Task: estimate the DFT-PBEsol result for ordered Mg$_{0.25}$Zn$_{0.25}$Cd$_{0.5}$O in Pmma, No. 51 (2 + 2 superlattice).
Answer: mean Mg–neighbor distance (6 nearest neighbors) 2.260 Å